Calculated properties

the reaction TiBr4* + SiI3* → TiBr3* + SiBrI3* on Si-terminated C54-TiSi2(111) by RPBE//rev-vdW-DF2 (remark: this method puts whole depositions too far uphill) → reaction energy (each species adsorbed separately) 0.61 eV
a-SiO<sub>2</sub> slab with 4.1 surface OH per nm², reaction [C2H3O2]* + Ru(acac)2(CO)2 → [C2H3O2]Ru(acac)2(CO)* + CO (Ru(acac)2(CO)2 = bis(acetylacetonato)dicarbonylruthenium) at a full inhibitor layer of acetic acid (bound by AcOH + OH* → C2H3O2* + H2O; 3.4 per nm²), 1.45 nm² supercell by rev-vdW-DF2//r2SCAN+rVV10 (remark: not checked against measurements; one patch of a glass that a learned potential made; the slab has a lower form) → reaction energy (from the separated reactants to the adsorbed products) 0.61 eV
bare Mo(110), reaction Ru(EtCp)2 → C14H17Ru* + H* (by C-H scission; Ru(EtCp)2 = bis(ethylcyclopentadienyl)ruthenium) at a full inhibitor layer of trimethoxy(propyl)silane (bound by Si(nPr)(OMe)3 → SiC5H13O2* + CH2O* + ½ H2; 2.0 per nm²), 1.54 nm² cell by rev-vdW-DF2//r2SCAN+rVV10 (remark: not checked against measurements) → reaction energy (from the separated reactants to the adsorbed products) -0.31 eV
CH<sub>3</sub>C(C)C(C)CHCHCC + O → CH<sub>2</sub>C(C)C(C)CHCHCC + OH reaction with all species adsorbed on Ru(0001) by RPBE//rev-vdW-DF2 (remark: not checked against measurements) → reaction energy (each species adsorbed separately) 0.83 eV
CHNCH* dissociation to CHNC* + H* at the (111) surface of iridium by r2SCAN+rVV10//rev-vdW-DF2 (remark: not checked against measurements) → reaction energy (each species adsorbed separately) -0.03 eV
H* + BF* → B* + HF* on W(110) by RPBE//rev-vdW-DF2 (remark: not checked against measurements) → reaction energy (each species adsorbed separately) 2.04 eV
amorphous Si<sub>2</sub>N<sub>2</sub>O surface model with NH<sub>2</sub>, OH and NH groups at respective areal densities of 1.7, 3.4 and 3.4 nm⁻², reaction O-H* + SiH4 → O-SiH3* + H2, 1.18 nm² supercell by ωB97M-V//r2SCAN+rVV10 (remark: not checked against measurements; its edge-sharing tetrahedra may be unusually reactive; one patch of a glass that a learned potential made; the slab has a lower form) → reaction energy (from the separated reactants to the separated products) -1.00 eV
TiN(100) (clean surface), reaction MoCl5 → MoCl5* (between the inhibitors) at a full inhibitor layer of aniline (bound by aniline → C6H6N* + ½ H2; 4.5 per nm²), 1.78 nm² supercell by rev-vdW-DF2//r2SCAN+rVV10 (remark: not checked against measurements) → reaction energy (from the separated reactants to the adsorbed products) -1.11 eV
reaction Ni(CH3N(CH3)CH2C(CH3)O)(dmap)* → Ni(dmap)* + CH3N(CH3)CH2C(CH3)O* on Al/Ni-terminated NiAl(110), dmap: 1-dimethylamino-2-propoxide by RPBE//rev-vdW-DF2 (remark: this method puts whole depositions too far uphill) → reaction energy (each species adsorbed separately) -0.40 eV
surface reaction RhCl(PF3)2* + B* ⟶ Rh(PF3)2* + BCl* on the Rh(211) slab by rev-vdW-DF2 (remark: this method puts whole depositions too far uphill; a bond is so stretched that an adsorbate may be little more than its pieces) → reaction energy (each species adsorbed separately) -0.02 eV